Computed values

Task: estimate the DFT-r2SCAN result for Si(001) covered by Ni2Si.
Answer: interface energy E_int 1.13 J/m^2

Q: What does DFT-r2SCAN give for Hf on BeTe(001)?
A: The interface energy E_int is 0.303 J/m^2.

Task: estimate the DFT-r2SCAN result for BeTe(001) covered by Au.
Answer: interface energy E_int 0.784 J/m^2

Task: estimate the DFT-r2SCAN result for SiGe(110) covered by LaSi.
Answer: interface energy E_int 0.164 J/m^2